Relaxed structures from a DFT study of Y on Ti's site in TiO2 (P42/mnm)

They can include metastable forms and reference structures, such as a clean host or a free molecule. Learned potentials proposed many of the starting structures, and made any amorphous part.

A periodic cell (O96Ti47Y, charge -1), relaxed in HSE06:
144
Lattice="0 9.1924 8.8595 9.1924 0 -8.8595 0 9.1924 -8.8595" pbc="T T T"
O 7.791 7.788 -14.758
Ti 9.173 9.163 -14.743
O 8.287 5.504 -13.262
Ti 6.925 6.913 -13.267
O 5.507 8.286 -13.262
O 8.294 10.076 -13.299
O 7.788 7.785 -11.813
Ti 4.59 9.193 -11.815
O 5.993 10.608 -11.814
O 7.798 12.376 -11.811
Ti 9.163 13.804 -11.819
O 8.262 10.068 -10.366
O 8.281 14.696 -10.364
O 8.298 5.493 -10.328
Ti 6.931 6.904 -10.308
O 5.498 8.3 -10.327
O 3.71 10.078 -10.318
Ti 6.949 11.473 -10.34
O 5.493 12.904 -10.326
Ti 9.155 4.545 -8.852
O 6.006 6.001 -8.858
O 7.788 7.786 -8.859
Ti 4.664 9.223 -8.866
O 7.781 12.392 -8.872
O 7.778 3.194 -8.848
O 3.196 7.777 -8.849
O 1.403 10.593 -8.839
O 6.013 10.594 -8.848
O 3.199 12.388 -8.839
O 8.28 0.884 -7.383
Ti 6.894 2.216 -7.384
O 5.432 3.667 -7.382
O 3.675 5.443 -7.382
O 8.294 5.492 -7.384
Ti 6.907 6.872 -7.379
Ti 2.31 6.966 -7.383
O 0.893 8.287 -7.383
O 5.498 8.298 -7.383
O 3.71 10.081 -7.383
O 8.361 10.124 -7.383
Ti 2.289 11.432 -7.38
Ti 6.901 11.584 -7.384
O 5.507 12.903 -7.384
O 8.265 14.729 -7.384
Ti 6.854 16.046 -7.379
O 6.009 1.399 -5.894
O 7.778 3.194 -5.918
Ti 9.155 4.54 -5.908
Ti 4.584 4.58 -5.902
O 1.401 6.006 -5.893
O 6.005 6.001 -5.908
O 3.196 7.778 -5.918
O 7.787 7.787 -5.906
Ti 4.662 9.223 -5.912
O 1.4 10.592 -5.928
O 6.012 10.595 -5.918
O 3.198 12.388 -5.927
O 7.781 12.39 -5.895
Ti 4.593 13.798 -5.875
O 5.998 15.19 -5.9
O 3.253 3.257 -5.656
Ti 6.891 6.918 -4.452
Ti 2.314 11.518 -4.466
O 3.72 0.874 -4.409
Ti 6.837 2.308 -4.428
O 0.876 3.724 -4.413
O 5.529 3.723 -4.401
O 3.729 5.534 -4.401
O 8.295 5.491 -4.436
Ti 2.364 6.876 -4.423
O 0.888 8.299 -4.44
O 5.495 8.298 -4.44
O 3.711 10.083 -4.448
O 8.261 10.067 -4.402
Ti 6.945 11.472 -4.429
O 0.887 12.901 -4.448
O 5.497 12.906 -4.44
O 3.711 14.684 -4.44
Ti 2.322 2.285 -4.341
O 1.417 5.992 -2.955
O 6 6.004 -2.952
O 3.181 7.798 -2.952
O 7.784 7.787 -2.953
Ti 0.023 9.216 -2.985
Ti 4.562 9.226 -2.954
O 1.395 10.591 -3.028
O 5.991 10.609 -2.953
O 3.198 12.392 -3.029
O 7.799 12.374 -2.954
Ti 4.65 13.833 -2.976
O 1.414 15.186 -2.952
O 6.004 15.195 -2.956
O 3.183 16.989 -2.954
O 3.201 3.198 -2.878
Ti 0.004 4.578 -2.949
Ti 4.603 4.594 -2.915
Ti 9.168 9.168 -2.921
Ti 2.268 11.559 -1.565
O 0.886 3.705 -1.458
O 3.708 5.489 -1.466
Ti 2.232 6.906 -1.485
Ti 6.847 6.887 -1.494
O 0.871 8.258 -1.506
O 5.501 8.285 -1.503
O 3.724 10.066 -1.492
O 8.29 10.074 -1.468
Ti 6.844 11.5 -1.48
O 0.878 12.919 -1.496
O 5.53 12.916 -1.504
O 3.73 14.727 -1.505
Ti 2.361 16.072 -1.485
O 0.884 17.487 -1.468
Ti 2.284 2.268 -1.441
O 1.347 10.536 -0.249
O 3.253 12.452 -0.249
Ti 4.556 4.568 -0.015
O 1.402 6.011 0.011
O 5.997 6 -0.007
O 3.197 7.783 -0.012
O 7.789 7.788 -0.006
Ti 4.573 9.123 -0.02
Ti 9.138 9.129 -0.019
Ti 0.031 9.227 0.001
O 6.009 10.593 -0.011
Ti 4.593 13.779 0.006
Ti 0.001 13.891 0.006
O 1.398 15.2 -0.014
O 0.883 3.704 1.477
O 3.701 5.499 1.477
Ti 2.294 6.833 1.474
O 0.926 8.348 1.477
O 5.525 8.252 1.478
O 3.825 9.97 1.477
Y 2.304 11.493 1.477
O 0.775 13.013 1.476
O 1.403 6.012 2.942
Ti 4.597 9.094 2.948
O 3.2 7.782 2.966
Ti 0.021 9.221 2.951
Ti 0.026 13.862 2.972
O 1.347 10.534 3.202
Ti 2.229 6.904 4.434
O 0.869 8.256 4.459
O 1.397 10.589 5.981

A periodic cell (O96Ti47Y, net moment 1 μB), relaxed in HSE06:
144
Lattice="0 9.1924 8.8595 9.1924 0 -8.8595 0 9.1924 -8.8595" pbc="T T T"
O 7.788 7.785 -14.763
Ti 9.143 9.137 -14.751
O 8.282 5.508 -13.26
Ti 6.883 6.929 -13.271
O 5.51 8.281 -13.269
O 8.293 10.07 -13.3
O 7.781 7.786 -11.809
Ti 4.57 9.145 -11.771
O 5.993 10.602 -11.814
O 7.8 12.372 -11.814
Ti 9.153 13.73 -11.833
Ti 9.081 4.692 -11.731
O 8.262 10.064 -10.366
O 8.285 14.695 -10.375
O 8.28 5.509 -10.307
Ti 6.893 6.979 -10.299
O 5.494 8.303 -10.321
O 3.717 10.071 -10.32
Ti 6.929 11.435 -10.33
O 5.492 12.902 -10.327
O 6 6.011 -8.853
O 7.781 7.794 -8.855
Ti 4.574 9.266 -8.853
O 7.784 12.39 -8.878
O 7.782 3.198 -8.844
Ti 9.142 4.557 -8.785
O 3.202 7.78 -8.839
O 1.397 10.594 -8.838
O 6.015 10.597 -8.839
O 3.194 12.39 -8.841
O 8.282 0.883 -7.382
Ti 6.933 2.237 -7.362
O 5.436 3.669 -7.38
O 3.67 5.44 -7.38
O 8.295 5.493 -7.375
Ti 2.351 6.948 -7.396
Ti 6.855 6.894 -7.381
O 0.889 8.276 -7.385
O 5.495 8.302 -7.375
O 3.707 10.085 -7.378
O 8.371 10.134 -7.381
Ti 2.255 11.43 -7.377
Ti 6.909 11.582 -7.392
O 5.515 12.903 -7.386
O 8.248 14.751 -7.424
Ti 6.799 16.058 -7.402
Ti 9.08 13.953 -6.004
O 6.006 1.396 -5.897
O 7.781 3.193 -5.921
Ti 4.575 4.587 -5.898
Ti 9.165 4.561 -5.884
O 1.384 5.979 -5.87
O 6.005 6.004 -5.904
O 3.187 7.769 -5.918
O 7.787 7.79 -5.901
Ti 4.687 9.228 -5.906
O 1.403 10.591 -5.929
O 6.021 10.6 -5.92
O 3.198 12.386 -5.929
O 7.809 12.411 -5.885
Ti 4.563 13.785 -5.879
O 5.999 15.194 -5.909
O 3.245 3.256 -5.647
Ti 6.933 6.906 -4.454
Ti 2.344 11.471 -4.464
O 3.745 0.857 -4.413
Ti 6.811 2.292 -4.42
O 0.909 3.694 -4.421
O 5.528 3.719 -4.401
O 3.73 5.533 -4.403
O 8.297 5.492 -4.436
Ti 2.321 6.869 -4.448
O 0.886 8.288 -4.438
O 5.498 8.3 -4.438
O 3.715 10.078 -4.45
O 8.258 10.064 -4.4
Ti 6.924 11.486 -4.409
O 0.884 12.901 -4.449
O 5.503 12.905 -4.442
O 3.714 14.682 -4.443
Ti 2.433 2.189 -4.33
O 1.405 5.955 -2.973
O 6.002 6.005 -2.955
O 3.179 7.793 -2.953
O 7.787 7.788 -2.955
Ti 4.573 9.134 -2.964
Ti 0.019 9.22 -2.989
O 1.4 10.587 -3.028
O 6.004 10.622 -2.953
O 3.201 12.386 -3.029
O 7.839 12.389 -2.983
Ti 4.654 13.838 -2.975
O 1.424 15.186 -2.953
O 6.001 15.2 -2.954
O 3.194 16.99 -2.957
O 3.19 3.198 -2.879
Ti 4.639 4.65 -2.924
Ti 9.186 9.204 -2.928
Ti 2.345 11.5 -1.566
Ti 2.222 2.391 -1.455
O 3.705 5.49 -1.468
Ti 2.241 6.89 -1.473
Ti 6.911 6.902 -1.487
O 0.87 8.245 -1.51
O 5.497 8.291 -1.507
O 3.722 10.071 -1.502
O 8.294 10.081 -1.47
Ti 6.853 11.453 -1.466
O 0.882 12.915 -1.501
O 5.542 12.92 -1.504
O 3.73 14.72 -1.504
Ti 2.333 16.019 -1.498
O 0.888 17.488 -1.469
O 0.871 3.723 -1.449
O 1.352 10.533 -0.253
O 3.254 12.443 -0.239
Ti 0.034 13.833 -0.067
Ti 4.572 4.546 -0.026
O 1.401 6.011 0.012
O 5.991 6.008 -0.013
O 3.194 7.783 -0.024
O 7.781 7.794 -0.015
Ti 0.056 9.212 0
Ti 4.567 9.161 -0.029
O 6.008 10.593 -0.023
Ti 4.622 13.748 -0.002
O 1.404 15.198 -0.024
Ti 0 18.315 -0.016
O 0.884 3.705 1.481
O 3.701 5.501 1.477
Ti 2.316 6.838 1.471
O 5.517 8.267 1.465
O 0.931 8.354 1.48
O 3.812 9.98 1.474
Y 2.262 11.508 1.492
O 0.756 13.039 1.463
O 1.403 6.012 2.941
Ti 4.609 9.093 2.93
O 3.206 7.786 2.962
Ti 0.005 9.231 2.951
O 1.343 10.542 3.227
Ti 2.218 6.91 4.429
O 0.874 8.256 4.462
O 1.396 10.594 5.979

A periodic cell (O96Ti47Y, charge -1), relaxed in HSE06:
144
Lattice="0 9.1924 8.8595 9.1924 0 -8.8595 0 9.1924 -8.8595" pbc="T T T"
O 7.788 7.79 -14.759
Ti 9.157 9.143 -14.747
O 8.281 5.506 -13.263
Ti 6.884 6.925 -13.272
O 5.501 8.288 -13.265
O 8.291 10.076 -13.3
Ti 9.158 4.594 -11.813
O 7.783 7.788 -11.815
Ti 4.555 9.207 -11.808
O 5.99 10.611 -11.815
O 7.798 12.375 -11.814
O 8.259 10.068 -10.368
O 8.284 14.695 -10.364
O 8.295 5.494 -10.33
Ti 6.909 6.936 -10.313
O 5.495 8.301 -10.328
O 3.707 10.082 -10.319
Ti 6.935 11.464 -10.339
O 5.493 12.905 -10.328
Ti 9.146 4.552 -8.863
O 6.002 6.004 -8.859
O 3.194 7.78 -8.85
O 7.785 7.789 -8.861
Ti 4.65 9.23 -8.853
O 6.011 10.596 -8.85
O 7.78 12.391 -8.873
O 7.776 3.196 -8.849
O 1.399 10.594 -8.841
O 3.196 12.39 -8.842
O 8.279 0.884 -7.385
Ti 6.903 2.224 -7.385
O 5.432 3.67 -7.384
O 3.674 5.446 -7.385
O 8.292 5.494 -7.384
Ti 6.879 6.881 -7.384
Ti 2.318 6.969 -7.385
O 0.891 8.288 -7.384
O 5.496 8.299 -7.385
O 3.708 10.082 -7.384
O 8.361 10.127 -7.385
Ti 2.256 11.442 -7.384
Ti 6.907 11.588 -7.384
O 5.505 12.904 -7.384
O 8.263 14.731 -7.383
Ti 6.842 16.034 -7.385
O 6.007 1.402 -5.897
O 7.777 3.196 -5.921
Ti 4.591 4.582 -5.909
Ti 9.141 4.56 -5.918
O 1.396 6.009 -5.893
O 6.003 6.003 -5.91
O 3.194 7.779 -5.918
O 7.785 7.788 -5.908
Ti 4.644 9.237 -5.903
O 1.399 10.594 -5.929
O 6.012 10.596 -5.918
O 3.196 12.39 -5.928
O 7.78 12.393 -5.896
Ti 4.578 13.776 -5.882
Ti 9.185 13.894 -5.917
O 5.995 15.192 -5.902
O 3.25 3.259 -5.662
Ti 6.938 6.907 -4.456
O 3.71 10.081 -4.45
Ti 2.314 11.499 -4.467
O 3.722 0.874 -4.415
Ti 6.835 2.304 -4.428
O 0.876 3.726 -4.41
O 5.527 3.724 -4.404
O 3.727 5.534 -4.403
O 8.295 5.494 -4.441
Ti 2.352 6.868 -4.424
O 0.884 8.298 -4.441
O 5.494 8.301 -4.439
O 8.259 10.068 -4.401
Ti 6.94 11.463 -4.429
O 0.886 12.9 -4.45
O 5.493 12.907 -4.442
O 3.708 14.684 -4.442
Ti 2.271 2.362 -4.342
O 1.414 5.995 -2.957
O 6.002 6.001 -2.952
O 3.183 7.798 -2.954
O 7.786 7.784 -2.954
Ti 0.012 9.212 -2.987
Ti 4.592 9.164 -2.958
O 1.395 10.589 -3.03
O 5.992 10.609 -2.954
O 3.198 12.39 -3.031
O 7.796 12.378 -2.956
Ti 0.006 13.746 -2.958
Ti 4.64 13.83 -2.983
O 1.417 15.186 -2.953
O 5.999 15.198 -2.957
O 3.181 16.992 -2.955
O 3.196 3.2 -2.879
Ti 4.632 4.629 -2.924
Ti 2.362 11.463 -1.567
O 0.883 3.708 -1.46
O 3.708 5.49 -1.468
Ti 2.221 6.902 -1.482
Ti 6.91 6.878 -1.499
O 0.868 8.257 -1.509
O 5.504 8.284 -1.506
O 3.722 10.069 -1.5
O 8.29 10.075 -1.469
Ti 6.83 11.494 -1.483
O 0.875 12.92 -1.494
O 5.528 12.917 -1.506
O 3.727 14.726 -1.506
Ti 2.35 16.065 -1.486
O 0.885 17.489 -1.469
Ti 2.293 2.309 -1.443
O 1.346 10.534 -0.255
O 3.252 12.45 -0.247
Ti 4.567 4.579 -0.025
O 1.401 6.014 0.009
O 5.997 5.998 -0.009
O 3.199 7.784 -0.014
O 7.789 7.788 -0.01
Ti 4.607 9.092 0.01
Ti 9.147 9.139 -0.021
Ti 0.026 9.227 0.001
O 6.007 10.591 -0.014
Ti 4.587 13.778 -0.001
Ti 0.03 13.856 -0.026
O 1.4 15.2 -0.015
O 0.882 3.705 1.474
O 3.699 5.5 1.474
Ti 2.307 6.837 1.476
O 5.524 8.254 1.474
O 0.926 8.352 1.475
O 3.823 9.972 1.474
Y 2.293 11.489 1.475
O 0.774 13.015 1.476
O 1.401 6.013 2.94
O 3.196 7.784 2.963
Ti 4.569 9.133 2.976
Ti 0.03 9.223 2.95
O 1.344 10.536 3.204
Ti 2.226 6.899 4.433
O 0.868 8.257 4.458
Ti 0.006 9.203 5.938
O 1.393 10.591 5.98
